| formula | symmetry | system | functional | remark | result | measured |
|---|---|---|---|---|---|---|
| Cd3Zn2Se2Te3 | R3m | (11-20) surface, 8.7 Å film | MACE-MPA-0 (machine-learned potential) | - | surface energy γ 0.20 J/m² | - |
| orthorhombic WPd3(100) surface | Pmmn, no. 59 | d_slab = 4.5 Å | DFT (PBEsol) | - | surface energy γ 2.04 J/m² | - |
| 3R-WS2 | R3m | - | r2SCAN+rVV10 | doubtful: it includes the strain energy of another functional's geometry | ΔHf -0.97 eV/atom | WS2 (hexagonal, P63/mmc): formation enthalpy -259.4 kJ/mol (298 K) |
| Zn2SeTe | Cm | - | r2SCAN+D4 | doubtful: it includes the strain energy of another functional's geometry | ΔHf -0.67 eV/atom | - |